First-principles data

- near-interface carbon interstitial in SiO2/4H-SiC(11-20), within the a-SiO2 film, 2.2 Å away from interface no. 1, (1 O, 1 Si)-coordinated at net charge +2, (1 O, 2 Si)-coordinated at net charge -2: HSE (remark: one site in one model; one charge is only metastable; includes a wider rearrangement of the stack; the defect moves or rebonds away from this site; this method missed its lab check; includes rebonding) vertical level above valence band of 4H-SiC (charge +2 to +1) 1.77 eV, relaxation energy after the vertical transition (charge +2 to +1) 2.03 eV, mass-weighted displacement ΔQ between the charge states (+2/+1) 14.6 amu^½ Å